Calculated properties

We ran r²SCAN on the Ni2Sn2Sr (001) surface (P4/nmm) (outermost layer Sr, subsurface Sn) and found that its workfunction is 2.11 eV.
When the ordered Hf0.2Zr0.8C (110) surface (I4/mmm) (outermost layer HfZr4C5, subsurface HfZr4C5) is calculated with r²SCAN, the workfunction is 4.07 eV.
We ran r²SCAN on the AgMgO2 (010) surface (Cmmm) (outermost layer O, subsurface 2 Mg) and found that its workfunction is 5.08 eV.
We ran r²SCAN on the TaV4W (100) surface (F-43m) (outermost layer half a plane of V, subsurface Ta) and found that its workfunction is 3.46 eV.
We ran r²SCAN on the La4Rh3 (110) surface (I-43d) (outermost layer Rh, subsurface Rh and La) and found that its workfunction is 2.56 eV.
When the Al3Ca8 (1-10) surface (P-1) (outermost layer Ca, subsurface Ca and Ca2Al2) is calculated with r²SCAN, the workfunction is 2.81 eV.
We ran r²SCAN on the L21 Cu2MnSn (110) surface (outermost layer Cu2MnSn, subsurface Cu2MnSn) and found that its workfunction is 4.49 eV.
When the Ga12PdY4 (111) surface (Im-3m) (outermost layer 3 Ga, subsurface Y4Ga6) is calculated with r²SCAN, the workfunction is 4.13 eV.
When the AlHo2Si2 (121) surface (Immm) (outermost layer Ho, subsurface Si) is calculated with r²SCAN, the workfunction is 3.50 eV.
We ran r²SCAN on the L12 Al3Lu (100) surface (outermost layer LuAl, subsurface 2 Al) and found that its workfunction is 3.45 eV.
When the As3BiGa4 (111) surface (P-43m) (outermost layer half a plane of Ga, subsurface Ga) is calculated with r2SCAN+rVV10, the workfunction is 4.51 eV.
We ran r²SCAN on the Ni3Ta (001) surface (Pmmn) (outermost layer 2 Ni, subsurface Ni) and found that its workfunction is 4.86 eV.
When the ordered Fe3Ge0.5Si0.5 (101) surface (P4/mmm) (outermost layer half a plane of Fe, subsurface GeSi, 2 Fe and 2 Fe) is calculated with r²SCAN, the workfunction is 4.21 eV.
When the Ga7Pd3 (100) surface (Im-3m) (outermost layer 2 Ga (out of PdGa4), subsurface 2 Ga) is calculated with r²SCAN, the workfunction is 4.37 eV.
We ran r²SCAN on the AlGeNa (101) surface (P4/nmm) (outermost layer Na, subsurface Al) and found that its workfunction is 2.65 eV.
When the Ag3BiCa4 (10-11) surface (R-3m) (outermost layer Ca, subsurface Ag) is calculated with r²SCAN, the workfunction is 2.98 eV.